Computed values

CaMnRuO6 in P312 by r2SCAN+U => mean phonon frequency (Ca) 186 cm-1, mean phonon frequency (Mn) 295 cm-1, mean phonon frequency (Ru) 241 cm-1, mean phonon frequency (O) 427 cm-1
Ca2P2Se6 in R-3 by r2SCAN+rVV10 => mean phonon frequency (Ca) 175 cm-1, mean phonon frequency (P) 383 cm-1, mean phonon frequency (Se) 135 cm-1
Ca2ZrSe4 in Pbam by r2SCAN+rVV10 => mean phonon frequency (Ca) 166 cm-1, mean phonon frequency (Zr) 135 cm-1, mean phonon frequency (Se) 137 cm-1
AgZn2InS4 in I-42m by r2SCAN meta-GGA => mean phonon frequency (Ag) 74 cm-1, mean phonon frequency (Zn) 141 cm-1, mean phonon frequency (In) 127 cm-1, mean phonon frequency (S) 262 cm-1
Ca2CuO2Br2 in I4/mmm by r2SCAN+rVV10 => mean phonon frequency (Ca) 190 cm-1, mean phonon frequency (Cu) 227 cm-1, mean phonon frequency (O) 379 cm-1, mean phonon frequency (Br) 102 cm-1
Ba2ZnN2 in I4/mmm by r2SCAN meta-GGA => mean phonon frequency (Ba) 91 cm-1, mean phonon frequency (Zn) 180 cm-1, mean phonon frequency (N) 344 cm-1
CaFe2O4-type magnesium aluminate by r2SCAN meta-GGA => mean phonon frequency (Mg) 279 cm-1, mean phonon frequency (Al) 442 cm-1, mean phonon frequency (O) 513 cm-1
ordered Hf0.25Zr0.75S2 in R-3m by r2SCAN+rVV10 => mean phonon frequency (Hf) 108 cm-1, mean phonon frequency (Zr) 154 cm-1, mean phonon frequency (S) 253 cm-1
SrNi2Al9 in P6/mmm by r2SCAN meta-GGA => mean phonon frequency (Sr) 86 cm-1, mean phonon frequency (Ni) 214 cm-1, mean phonon frequency (Al) 248 cm-1
ordered Ga0.5Al0.5Bi in R3m by r2SCAN+rVV10 => mean phonon frequency (Ga) 152 cm-1, mean phonon frequency (Al) 261 cm-1, mean phonon frequency (Bi) 83 cm-1
Lu2CdS4 in Fd-3m by r2SCAN meta-GGA => mean phonon frequency (Lu) 103 cm-1, mean phonon frequency (Cd) 101 cm-1, mean phonon frequency (S) 243 cm-1
Cr3SnN in P-4m2 by r2SCAN meta-GGA => mean phonon frequency (Cr) 188 cm-1, mean phonon frequency (Sn) 123 cm-1, mean phonon frequency (N) 489 cm-1
epsilon-iron oxyhydroxide by r2SCAN+U => mean phonon frequency (Fe) 247 cm-1, mean phonon frequency (O) 444 cm-1, mean phonon frequency (H) 1673 cm-1
Mg2CoV2O8 in Cmce by r2SCAN+U => mean phonon frequency (Mg) 316 cm-1, mean phonon frequency (Co) 200 cm-1, mean phonon frequency (V) 416 cm-1, mean phonon frequency (O) 454 cm-1
SrAuSi3 in I4mm by r2SCAN meta-GGA => mean phonon frequency (Sr) 113 cm-1, mean phonon frequency (Au) 93 cm-1, mean phonon frequency (Si) 250 cm-1
eta-carbide Mo3Co3C by r2SCAN meta-GGA => mean phonon frequency 241 cm-1, Debye temperature of the mean phonon frequency 462 K, zero point energy 44.8 meV/atom, isochoric specific heat at 298 K 0.320 J/(g K)